Calculated properties

amorphous Si0.37B0.34P0.29O1.98 was studied in r²SCAN+rVV10 (remark: a learned potential made the glass), where its harmonic specific heat at 100 K equals 0.277 kJ/(kg K), its harmonic specific heat at 150 K equals 0.426 kJ/(kg K), its harmonic specific heat at 200 K equals 0.556 kJ/(kg K), its harmonic specific heat at 250 K equals 0.667 kJ/(kg K), its harmonic specific heat at room temperature equals 0.763 kJ/(kg K) and its harmonic specific heat at 400 K equals 0.914 kJ/(kg K). amorphous Al75Si25 oxynitride with 50% N was studied in r²SCAN+rVV10 (remark: a learned potential made the glass), where its harmonic specific heat at 100 K equals 0.197 kJ/(kg K), its harmonic specific heat at 150 K equals 0.365 kJ/(kg K), its harmonic specific heat at 200 K equals 0.519 kJ/(kg K), its harmonic specific heat at 250 K equals 0.648 kJ/(kg K), its harmonic specific heat at room temperature equals 0.753 kJ/(kg K) and its harmonic specific heat at 400 K equals 0.903 kJ/(kg K).